crystal; case; theory; remark; change in potential energy ΔU at t = 364.4 fs [eV]; change in potential energy ΔU at t = 404.9 fs [eV]
fluorinated monoclinic HfO2(-111), with 18.3 F per nm², after adding 3.1 HF per nm²; one impact of a neutral 25 eV Ar atom, impinging normally, impact parameters 1.60 Å (F, 2.5 Å below the top) and 0.76 Å (F, 3.6 Å below the top), slab 0 K, depth below the host's uppermost atom, negative if above; r2SCAN molecular dynamics; "the total energy wasn't well conserved; one trajectory, not a mean"; 7.61; 6.89